DFT results

[DFT (LDA)] InGa2Se3 (space group Cm), sheet, 1 layer (remark: doubtful): electron affinity = 4.42 eV